Computed values

Compound	Space group	System	Functional	Calculated band gap [eV]
(001)-oriented La$_3$FeC$_3$ surface	No. 63	13.6 Å thick film	HSE03	0.00